Calculated properties

Ca₃H₂Si in Cmcm, No. 63
functional: HSE06 hybrid DFT
magnetic moment per atom: 0.0 μB/atom

O₆P₂Sr₃Ti₄ in P4/mbm, No. 127
functional: r2SCAN meta-GGA
remark: the magnetic order is undecided
magnetic moment per atom: 0.1 μB/atom

BrCl in P4122
functional: r2SCAN+D4
magnetic moment per atom: 0.0 μB/atom

AsIMg₂ in P6₃mc, No. 186
functional: r2SCAN meta-GGA
magnetic moment per atom: 0.0 μB/atom

BiSbSe3 in Pmn21
functional: r2SCAN+D4
magnetic moment per atom: 0.0 μB/atom

Nb₂O₇W in I4̄m2, No. 119
functional: r2SCAN meta-GGA
remark: the magnetic order is undecided
magnetic moment per atom: 0.1 μB/atom

Ag₂BaBi₂Li₂ in R3̄m, No. 166
functional: r2SCAN+rVV10
magnetic moment per atom: 0.0 μB/atom

C₄Mo₂ScZr in P3̄m1, No. 164
functional: GGA-PBEsol
magnetic moment per atom: 0.0 μB/atom

I₂Pb in P4/nmm, No. 129
functional: rev-vdW-DF2
magnetic moment per atom: 0.0 μB/atom

LaScZn₂ in P4/mmm, No. 123
functional: r2SCAN meta-GGA
magnetic moment per atom: 0.1 μB/atom

Br₃MgRb in P4/mbm, No. 127
functional: r2SCAN+rVV10
magnetic moment per atom: 0.0 μB/atom

Ca(IO3)2 in P21
functional: r2SCAN meta-GGA
magnetic moment per atom: 0.0 μB/atom

CaInSn₂ in P4/mmm, No. 123
functional: r2SCAN meta-GGA
magnetic moment per atom: 0.0 μB/atom

AsCa₂LiO in Ima2, No. 46
functional: r2SCAN meta-GGA
magnetic moment per atom: 0.0 μB/atom

SbSeTh in P4/nmm, No. 129
functional: r2SCAN meta-GGA
magnetic moment per atom: 0.0 μB/atom

Cs2Pb2Si3O9 in R3
functional: r2SCAN meta-GGA
magnetic moment per atom: 0.0 μB/atom